First-principles data

triclinic Ca₅DyFeTi₅Si₆O₃₀ in P1, No. 1; r2SCAN+U (remark: 4f moments left out; the magnetic order is undecided); net spin moment 0.10 μ_B/atom
tetragonal LaPdSb₂ (lanthanum palladium antimonide) in P4/nmm, No. 129, compare: mixture; DFT (PBEsol); V_PBEsol 24.83 Å^3/atom; E_f (PBEsol) -0.912 eV atom⁻¹
rhombohedral BaMg₆O(PO₄)₄ in R3̄m, No. 166; r2SCAN meta-GGA; volumetric mass density 3.72 g/cm3; energy above the lowest-energy combination of other phases 110 meV/atom; atomization energy per atom 5.45 eV atom⁻¹
monoclinic strontium aluminate (SrAl₂O₄) in C2, No. 5; r2SCAN+rVV10; formation energy -3.36 eV atom⁻¹; vs measured: SrAl2O4 (P21): formation enthalpy -2340.5 kJ/mol (298 K)